DFT results

crystal & symmetry & theory & calculated band gap [eV] \\
\hline
SrMgSn$_{2}$O$_{6}$ & P4$_{2}$/nmc, tetragonal & HSE06 hybrid DFT & 3.88 \\